Computed values

- Co1 I4 K1 Tl1 (space group P2$_1$/m, #11): r2SCAN+U+rVV10 ΔE$_f$ -0.8 eV atom⁻¹
- Ca1 Ir1 Pd1 (space group Imma, #74): r²SCAN ΔE$_f$ -0.6 eV atom⁻¹
- Au1 Ca1 N1 Sr2 (space group P4/mmm, #123): r2SCAN+rVV10 ΔE$_f$ -0.7 eV atom⁻¹
- C3 Nb2 Si3 V4 (space group C2/c, #15): r²SCAN ΔE$_f$ -0.6 eV atom⁻¹
- Cs4RbK3I8 (space group R-3m): r2SCAN+rVV10 ΔE$_f$ -1.7 eV atom⁻¹
- Cr1 Ni2 Pd9 (space group P4/mmm, #123): r²SCAN ΔE$_f$ 0.0 eV atom⁻¹
- Ag2 Cl6 Cs1 In1 (space group R3, #146): r2SCAN+rVV10 ΔE$_f$ -1.3 eV atom⁻¹
- Ba4TiIr2O10 (space group Cmc21): r²SCAN ΔE$_f$ -2.5 eV atom⁻¹
- Al3 Ru4 Si1 (space group R-3m, #166): r²SCAN ΔE$_f$ -0.8 eV atom⁻¹
- Dy1 Sn6 V6 (space group P6/mmm, #191): r²SCAN ΔE$_f$ -0.3 eV atom⁻¹
- Pt2CuGe4 (space group R-3m): r²SCAN ΔE$_f$ -0.2 eV atom⁻¹
- Ni4 Sc2 Zr3 (space group P2$_1$/c, #14): r²SCAN ΔE$_f$ -0.3 eV atom⁻¹
- Ca6 N2 Sn3 Sr1 (space group Cmmm, #65): r²SCAN ΔE$_f$ -0.9 eV atom⁻¹
- Ag5 Cu2 La5 (space group C2/m, #12): r²SCAN ΔE$_f$ -0.2 eV atom⁻¹
- Ba2 Cl2 Mg1 S2 (space group I4/mmm, #139): r2SCAN+rVV10 ΔE$_f$ -2.4 eV atom⁻¹
- Li4 O6 Sn1 Ti1 (space group C2, #5): r²SCAN ΔE$_f$ -2.4 eV atom⁻¹